LAK on r2SCAN geometries run on InGaZnO4 (amorphous, low density, 4.75 g/cm³), In atom (neighbours O at 2.10, 2.12, 2.13, 2.14 and 2.30 Å; H at 2.18 Å; nearest metal Zn at 2.85 Å; 2.18 Å from the defect) at an O vacancy holding two H (charge +1; as H2; the missing O was bonded to 2 In, 1 Ga and 1 Zn; nearest metals Zn at 2.2 Å, Ga at 2.3 Å, In at 2.6 Å, In at 2.6 Å and Ga at 3.2 Å) (remark: not checked against measurements; a learned potential made the glass; the isotropic part lacks core polarization; this form is never the stable one in HSE06) finished: Fermi contact term for ¹¹⁵In = 377 MHz, smallest-magnitude principal value of the ¹¹⁵In hyperfine tensor = 353 MHz, middle eigenvalue of the In-115 hyperfine matrix (ordered by magnitude) = 355 MHz, principal ¹¹⁵In hyperfine coupling constant of greatest magnitude = 422 MHz
HSE06 on r2SCAN geometries run on amorphous In-Zn oxide (In:Zn = 1:1), In atom (neighbours O at 2.09, 2.12, 2.19, 2.19 and 2.20 Å; nearest metal Zn at 3.04 Å; 2.13 Å from the defect) at an O vacancy (charge +1; the missing O was bonded to 2 In and 2 Zn; nearest metals Zn at 1.9 Å, In at 2.0 Å, In at 2.1 Å, Zn at 2.3 Å and Zn at 3.1 Å) (remark: not checked against measurements; a learned potential made the glass; it may ionize in a larger cell; this method's Ga and In couplings were 30 to 70% too small in two measured radicals; the isotropic part lacks core polarization; this form is never the stable one in HSE06) finished: Fermi contact term for ¹¹⁵In = 457 MHz, smallest-magnitude principal value of the ¹¹⁵In hyperfine tensor = 428 MHz, middle eigenvalue of the In-115 hyperfine matrix (ordered by magnitude) = 431 MHz, principal ¹¹⁵In hyperfine coupling constant of greatest magnitude = 513 MHz